Simulation summary

Mn in place of Si at the (011) twin boundary in C54-phase TiSi<sub>2</sub>, 0.88 solute atoms per nm², with a the shortest axis and c the longest by r2SCAN → nearest-neighbor Mn-Si distance (shortest) 2.36 Å, nearest-neighbor Mn-Ti distance (shortest) 2.55 Å, QTAIM (Bader) atomic charge of the Mn solute 0.05 e, segregation-induced normal expansion of the grain boundary, relative to the undecorated boundary 0.02 Å
SnF<sub>4</sub>(001), reaction Sn* + 4 F* + Si(CH3)3(OCH3)(g) → Sn vacancy + SnF3(OCH3)(g) + SiF(CH3)3(g) at a top Sn atom (originally bonded to 6 F), 1.65 nm² cell by HSE06-D3(BJ)//r²SCAN+rVV10 (remark: r2SCAN+rVV10 missed its lab check on which materials etch) → overall reaction energy, normalised to the number of atoms removed 3.73 eV
zircon-type HfSiO<sub>4</sub>, N substitutional on O, charge +3, spin 1, about C1 symmetry, nucleus: O with 1 Si at 1.63 Å and 2 Hf at 2.10 to 2.26 Å, 2.88 Å from the atom with the most spin by DD-PBE0 on HSE06 geometries (remark: this charge is never the stable one; a lower, rearranged state exists) → ¹⁷O Fermi contact term -1.76 MHz, ¹⁷O anisotropic HFCC A<sub>aniso</sub> (A∥ = A<sub>iso</sub> + 2A_aniso) -1.08 MHz, ¹⁷O NQCC -2.86 MHz, spin-up minus spin-down electron count in the atom's Voronoi cell 0.009 electrons
reduced-density amorphous InGaZnO<sub>4</sub> (ρ = 5.53 g cm⁻³), O atom (bonded to 2 Ga and 1 Zn; 3.66 Å from the defect) at interstitial H (charge +1; as a hydroxyl; nearest metals Zn at 2.5 Å, In at 2.6 Å, In at 2.6 Å, In at 2.7 Å and Ga at 2.9 Å) by HSE06 on r²SCAN geometries (remark: such values missed their lab check; a learned potential made the glass) → C_Q (e²qQ/h) of ¹⁷O 5.81 MHz
rutile SnO<sub>2</sub>, H substitutional on O, charge +1, no free-carrier scattering, averaged over directions by r²SCAN + T-matrix and Boltzmann transport (remark: this method missed its lab check on dopants that give free carriers; the defect's scattering is probably a little low; rough, as a distortion around the defect is nearly unstable) → 300 K lattice thermal conductivity at a defect density of 1E17 cm-3 47.1 W/m·K, phonon thermal conductivity at room temperature and a defect density of 1 × 10¹⁸ cm⁻³ 46.7 W/m·K, k<sub>L</sub> (300 K, defect conc. 1e19 cm⁻³) 43.7 W/m·K, κ<sub>L</sub> at room temperature with 1 × 10²⁰ defects/cm³ 31.1 W/m·K, lattice thermal conductivity at room temperature for a defect concentration of 1 × 10²¹ cm⁻³ 12.9 W/m·K
pristine Ru(0001), HfCl4 adsorbed on a full inhibitor layer of HCOOH (bound by HCOOH → CHO2* + ½ H2; 7.6 per nm²), less one molecule per cell,, 1.57 nm² cell by r²SCAN+rVV10 (remark: the inhibitors move aside, over an unknown barrier) → shortest chlorine–ruthenium distance, from the molecule to the surface 2.40 Å, d<sub>min</sub>(Hf_molecule–O_inhibitor) 2.24 Å, Δz of the precursor's Hf from the undisturbed layer's top heavy atom, positive above it 1.1 Å, net Bader charge on the adsorbed molecule 0.04 e
saturated AlN(10-10) with one Al–NH<sub>2</sub> bond per topmost Al and one N–H bond per topmost N, band of the scissor of NH2 bonded to Al (3 modes per cell) at the reacting site before the step N-H* + Hf(NEtMe)4 → N-Hf(NEtMe)3* + HNEtMe, 0.9 nm² cell by rev-vdW-DF2 (remark: not checked against measurements) → IR intensity per cell with the field normal to the surface 47 km/mol
HfCo<sub>3</sub>B<sub>2</sub> in P6/mmm, No. 191, r2SCAN structure by HSE06 + Boltzmann transport with a constant mean free path (remark: the same calculation in r2SCAN missed its lab check; the lattice has imaginary phonons at 295 K in one or more functionals; so anisotropic that a polycrystal's value can lie far from the mean) → apparent Hall density at T = 295 K based on the magnitude of the average R<sub>H</sub> 7.53 ×10²² cm⁻³, ratio of Hall mobility to mean free path (in nm) at 295 K 0.656 cm²/(V s)
clean m-ZrO<sub>2</sub>(-111), surface O atom (bonded to 3 Zr, and to Mo of the adsorbate; 1.2 Å below the adsorbate-free surface's top heavy atom) beside the adsorbed product of the step MoO2Cl2 → MoO2Cl* + Cl*, coverage 0.75 per nm² by r²SCAN+rVV10 (remark: the product may have lower forms) → smallest bond length d(O–Zr) 2.13 Å, longest O–Zr bond length 2.25 Å, interatomic distance of the O-Mo bond (substrate to adsorbate) 2.23 Å
clean tungsten (110) surface, ordered monolayer of the thiol C12H26S (R-SH → RS* + ½ H2, R = dodecyl) by BEEF-vdW on rev-vdW-DF2 geometries (remark: this kind of calculation missed its lab check) → surface density that minimises the energy per adsorbed molecule (3.54, 4.04 and 4.72 compared) 3.54 molecules/nm²
gaseous CuCp(N2), name: (cyclopentadienyl)(dinitrogen)copper by PBE0-D3(BJ)//ωB97X-D3(BJ) (remark: not checked against measurements) → vertical IE 7.73 eV
pristine Pt(111), one impact of a neutral 4 eV Xe atom, incident at 45° from the normal, on a line that passes 1.17 Å from Pt at the top and 1.94 Å from Pt at the top, slab at 0 K, depths below the host's highest atom, negative above it by r²SCAN molecular dynamics (remark: one trajectory, not a mean) → instantaneous slab kinetic energy (t = 149.3 fs) 0.48 eV, instantaneous slab kinetic energy (t = 179.3 fs) 0.87 eV, instantaneous slab kinetic energy (t = 215.3 fs) 0.60 eV, instantaneous slab kinetic energy (t = 251.3 fs) 0.52 eV, instantaneous slab kinetic energy (t = 323.3 fs) 0.78 eV, instantaneous slab kinetic energy (t = 359.3 fs) 0.91 eV
amorphous In-Ga-Zn-O (In:Ga:Zn = 1:1:2), 90 O atoms, defect-free, quenched sample 4 by r2SCAN (remark: not checked against measurements; a learned potential made the glass) → mean initial-state ΔE<sub>B</sub>(O 1s) for the 6 sites with 2 Ga + 1 Zn coordination (zero at the mean of all O sites) 0.03 eV, mean initial-state ΔE<sub>B</sub>(O 1s) for the 8 sites with 1 Ga + 2 Zn coordination (zero at the mean of all O sites) -0.24 eV, mean initial-state ΔE<sub>B</sub>(O 1s) for the 6 sites with 1 Ga + 3 Zn coordination (zero at the mean of all O sites) -0.02 eV, mean initial-state ΔE<sub>B</sub>(O 1s) for the 4 sites with 2 In + 1 Ga coordination (zero at the mean of all O sites) -0.07 eV, mean initial-state ΔE<sub>B</sub>(O 1s) for the 11 sites with 2 In + 2 Zn coordination (zero at the mean of all O sites) 0.08 eV, mean initial-state ΔE<sub>B</sub>(O 1s) for the 5 sites with 3 In + 1 Zn coordination (zero at the mean of all O sites) 0.22 eV
CH<sub>2</sub>C(C)NC(a) → CH<sub>2</sub>CC(a) + CN(a), CoSi(100), Co/Si termination by RPBE//rev-vdW-DF2 → activation barrier relative to the adsorbed reactant 0.91 eV
fluorinated α-Al2O3(0001), with 10.2 F per nm², reaction AlCl* + F* + SiCl4(g) → AlCl2* + SiFCl3(g) at a top Al atom (originally bonded to 3 F and 3 O), in a rebuilt form of the surface, 1.37 nm² cell by ωB97M-V//r²SCAN+rVV10 (remark: not checked against measurements; a state may be metastable; the starting site has a lower form; the surface has many rebuilt forms, and lower ones may exist) → ΔE<sub>uptake</sub> of the ligand -0.11 eV
m-HfO<sub>2</sub>, P substitutional on O, charge +2, spin 1/2, on the O site with 3 Hf at a mean 2.08 Å, about C1 symmetry, nucleus: O with 4 Hf at 2.12 to 2.28 Å, 2.77 Å from the atom with the most spin by r²SCAN on HSE06 geometries (remark: this charge is never the stable one; in a test radical the isotropic part was over 25% off the all-electron value) → ¹⁷O Fermi contact term -19.9 MHz, ¹⁷O anisotropic HFCC A<sub>aniso</sub> (A∥ = A<sub>iso</sub> + 2A_aniso) -5.79 MHz
CF<sub>4</sub> on Si<sub>0.5</sub>Ge<sub>0.5</sub>(100) where every dimer has OH on its Si atom and H on its Ge atom, these alternating sides along the row, coverage 0.82 per nm², intact by HSE06-D3//r²SCAN+rVV10 (remark: not checked against measurements; one random arrangement of the alloy) → adsorption energy E<sub>ads</sub> (negative = exothermic) -0.16 eV
O vacancy with added F near the interface of SiO2 on the polar faces of 4H-SiC, 0.9 Å into the amorphous SiO2 from interface 1, the Si face, (0001), of 4H-SiC against SiO2 by HSE06 (remark: one site in one model; the passivant doesn't stay bonded at the defect) → net spin magnetic moment in charge state -1 0.00 μB, d(F–Si), shortest bond of the F atom, q = -1 1.753 Å, atomic charge of F in the intrinsic atomic orbital basis, charge state -1 -0.56 e
the gas-phase dissociation Hdmamp⁺ → (CH3)2NCH2C(CH3)2 + OH⁺, parent molecule: 1-dimethylamino-2-methyl-2-propanol by ωB97M-V//ωB97X-D3(BJ) (remark: not checked against measurements) → dissociation energy at 0 K 9.57 eV
amorphous Ga-Zn-O with Ga:Zn = 1:5, O atom (bonded to 4 Zn; 3.87 Å from the defect) at an O vacancy holding two H (charge +2; as one H on metal and a hydroxyl; the missing O was bonded to 2 Ga and 1 Zn; nearest metals Ga at 1.4 Å, Zn at 1.9 Å, Ga at 2.3 Å, Zn at 3.6 Å and Zn at 3.6 Å) by r2SCAN (remark: such values missed their lab check; a learned potential made the glass; includes a lasting rearrangement of the glass) → C_Q (e²qQ/h) of ¹⁷O 3.40 MHz, quadrupolar asymmetry parameter η<sub>Q</sub> 0.29
gaseous RuS2, name: ruthenium disulfide by ωB97M-V without VV10//ωB97X-D3(BJ) (remark: not checked against measurements; a ground state's spin is unsure) → electronic contribution to the mean static polarizability 13.3 Å³
zinc-blende GaAs in F-43m, Mn on Ga's site, in its lowest form at each charge by DD-r²SCAN → one third of the trace of the isotropic elastic dipole tensor, Tr(P)/3, in the -1 charge state with the Fermi energy at the valence-band edge (positive if the defect expands the lattice) 2.0 eV
CHCCHCHC on Co(0001) by rev-vdW-DF2 → Bader net charge Q<sub>ads</sub> -1.16 e, ΔΦ<sub>ads</sub> at an area of 0.85 nm² per adsorbate -0.68 eV, wavenumber of the stiffest harmonic adsorbate mode 3061 cm-1
bare Cu(111) surface, surface Cu atom (bonded to 9 Cu, and to I of the adsorbate; level with the adsorbate-free surface's top heavy atom; one of 6 alike) beside intact adsorbed ZrI4, coverage 1.14 per nm² by r²SCAN+rVV10 → smallest bonded Cu–Cu distance 2.51 Å, upper end of the Cu–Cu bond-length range 2.58 Å, interatomic distance of the Cu-I bond (substrate to adsorbate) 2.89 Å
Y-substituted wurtzite AlN (16.7% cation-site substitution), (0001) film at +1% biaxial strain, one quasi-random Al40Y8N48 cell, uniform polarization reversal through the layered hexagonal structure by HSE06 on r²SCAN+rVV10 geometries → theoretical VBM–CBM gap (at the transition state) 3.19 eV
sixfold-coordinated site on ScF<sub>3</sub>(100), reaction ScCl2* + F* → Sc vacancy + ScFCl2(g) at a top Sc atom (originally bonded to 6 F), 1.62 nm² cell by ωB97M-V//r²SCAN+rVV10 (remark: not checked against measurements; includes a rearrangement of the surface; the vacancy's form may be peculiar to r2SCAN+rVV10) → desorption energy of the etching product 4.82 eV
Ru(0001), with a full layer of H in fcc hollows versus amorphous SiO2 with 4.1 OH per nm², initial uptake of MoCl5 after the inhibitor (dimethylamino)trimethylsilane (100 Pa; a full layer wherever it stays), precursor at 10 Pa by transition-state theory on optB88-vdW//r²SCAN+rVV10 (no better than guessing on published processes) (remark: r2SCAN+rVV10 missed its lab check on sticking probabilities; first steps on ideal surfaces, not a film's selectivity; one patch of a glass that a learned potential made; the limits are for a further step that takes 1 s or no time; the slab has a lower form; this approach missed its lab check on selectivity) → lower limit of log10 of the uptake rate on H-covered Ru over that on SiO2 (250 °C) 3.6, upper limit of log10 of the uptake rate on H-covered Ru over that on SiO2 (250 °C) 11.1
bare Si(001)-(2×1) surface, biaxial strain +1.5%, reaction Al (adatom) + Si (top layer) → Al (top layer) + Si (adatom) (an adatom's exchange into the top layer), 2.44 nm² cell by transition-state theory on r²SCAN+rVV10 (remark: not checked against measurements; a bare dimer is flat rather than buckled in some state; a higher saddle may lie on the way; its electronic state is in doubt; on this stretched face a flat dimer may be lower) → decadic logarithm of the kinetic constant for passing over the barrier, k in s⁻¹, at 400 °C 4.3, decadic logarithm of the kinetic constant for passing over the barrier, k in s⁻¹, at 600 °C 6.3, decadic logarithm of the kinetic constant for passing over the barrier, k in s⁻¹, at 800 °C 7.5, decadic logarithm of the kinetic constant for passing over the barrier, k in s⁻¹, at 1000 °C 8.4
gas-phase reaction ScCl2I → ScCl2 + I by PBE0-D3(BJ) → Sc-I bond length to the leaving ligand in the reactant 2.646 Å, summed Wiberg-Mayer bond order to the departing ligand 1.00, relaxed force constant of the cleaved bond, before cleavage 151 N/m, sum of Bader atomic charges over the leaving ligand in the reactant -0.62 e, non-ZPE-corrected dissociation energy to fragments in their unrelaxed geometries 383 kJ/mol
Cl on an interfacial Si site (coincidence interface, Si-terminated CoSi<sub>2</sub>(111) / β-Si<sub>3</sub>N<sub>4</sub>(0001)), one solute atom per 0.49 nm², matched at 4:1 surface cells, rotated by 0°, Si3N4 strained by -1.2% and -1.2% by r2SCAN (remark: this method missed its lab check; an idealized interface, with no sites tried inside the Si3N4; the fracture surfaces are metastable) → Rice-Wang embrittlement energy per solute atom, signed negative for embrittlers and positive for cohesion enhancers, solute ending up on the CoSi<sub>2</sub> fracture surface -2.86 eV, W<sub>sep</sub>(segregated) − W<sub>sep</sub>(clean) per unit area, solute on the CoSi<sub>2</sub> fracture surface -0.94 J/m^2
amorphous In-Ga-Zn-O (In:Ga:Zn = 4:1:1), O atom (neighbours Zn at 1.96 Å (which has 4 O), Zn at 2.10 Å (5 O), In at 2.12 Å (4 O), In at 2.22 Å (6 O); 3.19 Å from the defect) at an O vacancy (charge +1; the missing O was bonded to 3 In and 1 Zn; nearest metals In at 2.0 Å, In at 2.3 Å, Zn at 2.4 Å, In at 2.4 Å and Zn at 3.2 Å) by LAK on r²SCAN geometries (remark: a learned potential made the glass; it may ionize in a larger cell; this form is never the stable one in HSE06) → s-projected atomic spin population (PAW sphere) 0.005 electrons, p-electron spin moment of the atom within its PAW sphere 0.043 electrons
gaseous BMe2(OCH2CF3) by PBE0-D3(BJ) → dipole moment 2.19 D, ε<sub>HOMO</sub> -8.58 eV, theoretical HOMO–LUMO gap 8.31 eV, E<sub>ZPE</sub> 331.3 kJ/mol, standard-state entropy at 298 K 418 J/(mol K), harmonic frequency of the mode with the highest IR intensity 1387 cm-1